Re3Te2Se2Br, free-standing 2D crystal, under an in-plane biaxial strain of +0.5%; revTPSS; ionization potential: 6.00 eV
Ti2N2FBr, free-standing 2D crystal, under an in-plane biaxial strain of +1.5%; PBEsol (remark: doubtful); ionization potential: 6.61 eV
ZnH2O2, free-standing 2D crystal; r2SCAN; ionization potential: 4.03 eV
ordered Hf0.5Zr0.5PCl, free-standing 2D crystal; PBE (remark: doubtful); ionization potential: 6.55 eV